DFT results

r2SCAN+rVV10 with HSE06 band edges run on Ge4SeS3 in P-1, interstitial Mo, an ordered alloy (remark: a lower state may be missing) finished: E_ZPL (hole capture, initial charge +1) = 0.95 eV
HSE06 run on oxygen vacancy (V_O) in the vicinity of the HfO2/GaN(0001) interface, 4.8 Å into the amorphous HfO2 from interface 1, the Ga face, (0001), of GaN against HfO2, total charge +1, reaction: H in the O vacancy → the vacancy + H on a nearby anion (remark: one path at one site in one model; not checked against measurements) finished: ΔE_rxn = 2.05 eV
PBE0-D3(BJ)//ωB97X-D3(BJ) run on gaseous S(NHMe)(NEtMe), name: (ethylmethylamido)(methylamido)sulfur (remark: not checked against measurements) finished: vertical IE = 8.14 eV, adiabatic ionisation potential (AIP) = 7.07 eV
LAK on r2SCAN geometries run on amorphous indium gallium zinc oxide with an atomic ratio of In:Ga:Zn = 10:1:1, O atom (bonded to 3 Ga and 1 Zn; to 2 Ga and 1 Zn without the defect; 2.70 Å from the defect) at interstitial H (charge -1; as a hydroxyl; nearest metals Zn at 2.5 Å, In at 2.6 Å, In at 2.8 Å, In at 2.9 Å and In at 3.3 Å) (remark: such values missed their lab check; a learned potential made the glass; it may ionize in a larger cell; metals trap two of the electrons, and in HSE06 such forms are almost never as stable as charge +1) finished: ¹⁷O quadrupolar coupling constant C_Q = -3.52 MHz
PBEsol ΔSCF on HSE06 geometries run on SiO2 on the basal planes of 4H-SiC, C atom (bonded to 1 C at 1.52 Å and 3 Si at 1.97 to 1.98 Å; 1.6 Å from the defect's centre; 5.9 Å into the 4H-SiC from the interface at the C face (000-1) of 4H-SiC) at a Si vacancy (charge +2; 6.4 Å into the 4H-SiC from the interface at the C face (000-1) of 4H-SiC) in a stack (remark: atoms' shifts narrowly missed their lab check; one small model of the interface; atoms move off their sites) finished: C 1s binding energy minus its average over interior sites of the 4H-SiC without the defect = 1.67 eV, C 1s initial-state shift with respect to the average binding energy in the interior of the 4H-SiC without the defect = 1.87 eV, core-hole relaxation contribution to the C 1s chemical shift vs. the defect-free 4H-SiC interior average = -0.20 eV
r2SCAN+rVV10 run on clean GaN(10-10) surface, etch step *GaCl2 + Cl2(g) → *GaCl2-Cl + Cl (on 1 N), where Cl is shared with Ga (Cl2 splitting its Cl-Cl bond; once the site has reacted with 2 Cl2), 0.99 nm² surface cell (remark: the reference surface relaxed to a lower form; the saddle covers only a later part of the step; the site starts with other ligands than the equation's; so low a frequency is only rough) finished: lower bound for the imaginary wavenumber at the transition state = 38 cm^-1
PBEsol ΔSCF on r2SCAN+rVV10 geometries run on SiO2 (amorphous, dried, strained and exposed Si, free OH: 1.4/nm²), C atom (in C5HF6O2; bonded to O and 2 C; one of 2 alike) of reacted hexafluoroacetylacetone (enol) (split into C5HF6O2 (on Si) and H (on O)), θ = 0.69 nm⁻² (remark: not checked against measurements; one small patch, and a learned potential made the glass; the surface is metastable, as it has a lower form; other products may be lower) finished: core-level C 1s binding-energy shift (relative to C bonded to O and 2 C in gaseous Hhfac, a mean over 2 such atoms) = -0.66 eV
TASK run on near-interface Ga vacancy, Al2SiO5 on (0001) GaN, d = 3.5 Å from interface 1 into GaN, (0001) Ga-face of GaN abutting Al2SiO5, NN: 4 N (remark: one site in one model; includes a wider rearrangement of the stack; the same calculation in HSE06 missed its lab check) finished: effective correlation energy U_eff at charge state 0 = -0.48 eV
HSE06 run on monoclinic hafnium oxide, Ti–vacancy defect pair (Ti_Hf–Vac_O), charge-state-specific ground-state geometry (remark: the supercell may bias an open shell's anisotropy; not checked against measurements) finished: strain derivative of the formation energy in charge state 0 under tensile biaxial strain in the (001) plane = 47 meV/%, ∂E_form/∂ε for [100] uniaxial loading with free lateral relaxation, tensile strain positive, charge 0 = 7 meV/%
r2SCAN run on Ga-Zn-O in the amorphous phase (Ga:Zn at. ratio 5:1), Ga atom (bonded to 5 O; 3.15 Å from the defect) at an O vacancy (charge +2; the missing O was bonded to 3 Ga; nearest metals Ga at 1.8 Å, Ga at 2.0 Å, Ga at 2.4 Å, Ga at 3.2 Å and Ga at 3.2 Å) (remark: such values missed their lab check; a learned potential made the glass) finished: nuclear quadrupole coupling constant C_Q of ⁷¹Ga = -14.5 MHz, EFG asymmetry parameter η = 0.88
r2SCAN run on amorphous indium gallium zinc oxide with an atomic ratio of In:Ga:Zn = 2:3:1, Ga atom (bonded to 5 O; 2.38 Å from the defect) at interstitial H (charge +1; as a hydroxyl; nearest metals Ga at 2.4 Å, Ga at 2.5 Å, In at 2.7 Å, Ga at 2.9 Å and Ga at 3.0 Å) (remark: such values missed their lab check; a learned potential made the glass) finished: nuclear quadrupole coupling constant C_Q of ⁷¹Ga = -8.0 MHz, EFG asymmetry parameter η = 0.76
PBEsol run on diffusion of the interstitial C along the coincidence interface of tetragonal MoSi2(110) with N-terminated wurtzite AlN(000-1), periodic interface cell with 4:9 surface cells, 0.1° between the lattices, AlN strain -2.8% × -3.1% (remark: the same calculation in r2SCAN missed its lab check; an idealized interface) finished: Em along [-111] = 1.17 eV, in-plane diffusion barrier ⊥ [-111] = 1.17 eV, lowest-direction migration energy relative to bulk = 0.77 eV, migration barrier in the easiest direction minus the bulk's, plus the segregation energy = -2.57 eV
r2SCAN+rVV10//rev-vdW-DF2 run on solid Fe(tmeda)(hfac)2, molecular crystal, SG C2/c, 2 f.u./primitive cell (remark: the same calculation in rev-vdW-DF2 missed its lab check on differences between like compounds; melting and decomposition are ignored; a very soft mode may overstate the entropy and pressure) finished: log₁₀[p_vap(25 °C)/Pa] = -5.7, log₁₀[p_vap(50 °C)/Pa] = -3.8, log₁₀[p_vap(100 °C)/Pa] = -0.8, log₁₀[p_vap(150 °C)/Pa] = 1.5, temperature for a sublimation pressure of 1 Torr = 439 K
LDA run on SnS-type SnSiSSe monolayer in which Si and S sit on the upper side and Sn and Se on the lower side, optimized from a polar starting geometry (remark: not checked against measurements; the polarization's branch is taken from another method; another form is lower than the polar one) finished: 2D polarisation P∥ parallel to the layer = 459 pC/m, effective charge from the dipole moment per metal atom divided by its polar displacement = 4.5 e
ωB97M-V/SMD//B3LYP-D4 run on aqueous oxidation of the Si-Si bond of SiH(NH2)2-SiH3 (a cluster model of silicon-rich nitride) by HO2⁻, with 3 extra water molecules treated explicitly, 1 mol L⁻¹ etchant, oxidation via a multistep mechanism (remark: this method missed its lab check; probably overstates the barrier, as another protonated group would leave first) finished: Gibbs energy of activation at 25 °C taken as the largest increase from the reactants or any preceding minimum on or off the reaction path = 38.7 kJ/mol, base-10 logarithm of the per-bond Eyring rate in s⁻¹ at 25 °C and an etchant concentration of 1 mol L⁻¹ = 6.0, dilute-limit log k at 25 °C (k = second-order Eyring rate constant per bond in M⁻¹ s⁻¹) = 7.4
one-shot HSE06 on r2SCAN+rVV10 orbitals and geometries run on substrate-free ZrO2 film with a thickness of 5 cation layers, cut parallel to the (111) plane of the polar Pca21 crystal, c as the polar axis, uptake of 2 H2O per surface in a 46 Å² cell (remark: not checked against measurements; it may have no barrier to the lower form; sensitive to the arrangement of H; only metastable) finished: IE shift vs. bare film (from bulk Ev, avg. of both faces) = -0.40 eV
HSE06-D3(BJ)//r2SCAN+rVV10 run on β-ZrF4 (100) surface, ligand transfer F* + SiCl4 → Cl* + SiFCl3, which hands Cl to a top Zr atom (originally bonded to 6 F; already with 2 Cl in place of as many F), 1.54 nm² surface cell (remark: not checked against measurements; includes a rearrangement after desorption; other bonds change too) finished: desorption energy (E_des) of the gas-phase product = -0.53 eV
HISS run on dangling bond on a Ge atom back-bonded to two Ge and one Si, near the interface between SiO2 and unstrained Si0.25Ge0.75(001), 0.5 Å into the Si0.25Ge0.75 from interface 2, total charge 0, reaction: Ge• + HCl → Ge-Cl + H (remark: one path at one site in one model; a route with other bond changes is lower; not checked against measurements) finished: apparent reaction barrier measured from the isolated neutral dangling bond and gaseous HCl = 1.39 eV
TASK run on •N≡Ga3 dangling bond with the N replaced by S, near the interface of SiO2 on polar-face Al0.25Ga0.75N, depth 1.1 Å in the Al0.25Ga0.75N, N-polar (000-1) face against SiO2, interface 2 (remark: one site in one model; one charge is only metastable; the carrier is trapped on other atoms nearby; the same calculation in HSE06 missed its lab check) finished: +2/+1 trap level above the Al0.25Ga0.75N valence band edge = -0.98 eV
B3LYP-D4/C-PCM run on second transition state in the aqueous cleavage of the Mo-N bond of MoO2(OH)-NHMoO2OH (a cluster model of the oxidised surface of a nitride of Mo) by HF with H3O⁺, 3 further explicit waters, etchant at 1 mol/L, its parts already together, a path on which the metal first binds the new group; at this point: Mo-N breaks finished: Mo-N bond distance (bond to the leaving group) = 2.934 Å, unsigned wavenumber of the imaginary mode = 64 cm^-1
PBEsol on HSE06 geometries run on AlN (aluminum nitride), Ge–vacancy defect pair (Ge_Al–Vac_Al), charge +1, spin 3/2, about Cs symmetry, nucleus: Al with 4 N at 1.87 to 1.90 Å, 4.61 Å from the atom with the most spin (remark: the isotropic part lacks core polarization) finished: ²⁷Al isotropic hyperfine coupling constant = -7.76 MHz, ²⁷Al anisotropic hyperfine constant b (A∥ = a + 2b) = 0.30 MHz
RPBE run on fluorine diffusion along the CSL heterointerface of Ir(111) and O-terminated low-quartz SiO2(0001), periodic interface cell with 13:4 surface cells, 13.9° between the lattices, SiO2 strain -0.4% × -0.4% (remark: the same calculation in r2SCAN missed its lab check; an idealized interface; metastable, as the host can rebuild around the defect; some host atoms leave their sites in the lowest form; the defect probably lies lower away from the interface) finished: segregation energy, E_seg, with respect to the most stable bulk site in Ir (negative for attraction) = -3.95 eV
r2SCAN run on Mo in Im-3m, Si-O pair (Si on Mo's site and interstitial O), 108-site supercell, 1.73 Å apart, sharing no host neighbours, O beside 5 Mo finished: change in relaxation volume upon pair formation = -2.1 Å³, largest shift in position of any host atom = 0.18 Å, net Bader charge of silicon = 0.26 e, minimum Si-Mo distance = 2.53 Å, displacement of Si from the ideal lattice site = 0.45 Å, net Bader charge of oxygen = -1.50 e
harmonic transition-state theory on RPBE//rev-vdW-DF2 run on the reaction N2O* → NO* + N* on Pt(111) (remark: an earlier saddle may be higher) finished: base-10 logarithm of the per-site reverse rate constant in s⁻¹ at 300 °C and unit coverages = 3.9, log10 γ at 300 °C, γ = reaction probability per gas-surface collision = -11.2
PBEsol run on Ru substituting for Ni at the coincidence interface of NiAl(110) with Ta-terminated WC-type TaN(0001), one solute atom per 1.51 nm², with TaN strained 1.5% and -0.6% to fit a 13:20 surface-cell match at 16.1° rotation (remark: the same calculation in r2SCAN missed its lab check; an idealized interface, with no sites tried inside the TaN; the conductor would break within itself first) finished: Rice-Wang ΔW_sep per solute, solute retained on the cleaved NiAl surface (< 0 embrittling) = 0.23 eV
HSE06 run on rhombohedral lanthanum aluminate, N dopant on an O site, spin state with total moment 1 μB for defect charge 0 and 0 μB for defect charge -1 (remark: such barriers missed their lab check, and real ones can be far lower) finished: classical barrier to electron trapping by the defect in charge state 0, from configuration-coordinate curves = 1.35 eV, Eb (Marcus), electron capture, q = 0 = 1.46 eV, Marcus-theory energy barrier to hole capture, initial charge -1 = 0.19 eV
r2SCAN with half a core hole run on In-Ga-O in the amorphous phase (In:Ga at. ratio 1:2), O atom (neighbours Ga at 1.85 Å (which has 4 O), Ga at 1.89 Å (5 O), In at 2.28 Å (6 O)), sample 1, generated by quenching, no defect introduced, smeared by 1 eV, energy axis anchored to the peak position measured for ZnO (remark: not checked against measurements; a learned potential made the glass) finished: O K-edge absorption cross section at the 1st of 3 peaks = 0.99 Mb, peak absorption cross section at the oxygen K edge (2nd peak out of 3) = 1.13 Mb, peak absorption cross section σ_peak at the oxygen K edge (3rd peak out of 3) = 0.80 Mb
LC-ωPBE-D3(BJ)/SMD//B3LYP-D4 run on aqueous oxidation of the Si-Si bond of Si(OH)-Si at a corner of a ten-atom cage cut from silicon and capped with H, as on a (111) face (a cluster model of silicon) by H2SO5, stepwise oxidation mechanism, with 3 additional explicit waters, etchant as a preformed complex at 1 M (remark: this method missed its lab check) finished: Gibbs energy of activation at 25 °C taken as the largest increase from the reactants or any preceding minimum = 107.7 kJ/mol, log10 k (Eyring, per bond, k in s⁻¹, 25 °C, 1 M preassociated etchant) = -6.1
r2SCAN+rVV10 run on Si(110), with one H on each top Si atom, etch step (*Si)(*SiH)2Si(OH) + OH(g) → Si-O-Si, with the radical bridging the two atoms whose bond has parted (OH• breaking the Si-Si chain bond), 1.25 nm² cell (remark: not checked against measurements) finished: E(product) − E(separated reactants) = -2.11 eV
HSE06 (partly with r2SCAN force constants) + T-matrix and Boltzmann transport run on zinc-blende GaP in F-43m, Cl on P's site, neutral, Cl relaxed off the site, 1e20 defects/cm³ (remark: the same calculation in r2SCAN missed its lab check; rough, as an atom is too loosely held to be harmonic) finished: mean inverse phonon lifetime at 0.5 THz from defect-induced force-constant changes alone = 0.23 ns⁻¹, mean inverse phonon lifetime at 1 THz from defect-induced force-constant changes alone = 7.4 ns⁻¹, mean inverse phonon lifetime at 1.5 THz from defect-induced force-constant changes alone = 200 ns⁻¹, mean inverse phonon lifetime at 2 THz from defect-induced force-constant changes alone = 140 ns⁻¹, mean inverse phonon lifetime at 3 THz from defect-induced force-constant changes alone = 76 ns⁻¹
HSE06 run on N_O-H complex near the a-Al2O3/a-InGaZnO4 interface, d_int = 0.2 Å (in a-InGaZnO4, from interface #1) (remark: one site in one model) finished: total spin magnetisation in charge state 0 = 0.00 μ_B
r2SCAN ΔSCF on r2SCAN+rVV10 geometries run on hydroxylated wurtzite ZnO(0001), with 5.6 bridging OH per nm², Cl atom (bonded to Si; one of 2 alike) of intact adsorbed SiHCl3, coverage 0.92 per nm² (remark: its lab check passed, but had no case like this; the slab has an unscreened polarization field; the slab's own field lowers the top's lines by roughly 0.2 eV against the substrate's; at best metastable, as a reacted form is lower; a bond of the surface opens) finished: binding energy Eb of the chlorine 2p3/2 level with respect to the vacuum level of the surface without adsorbates (calibrated to one measured line) = 202.60 eV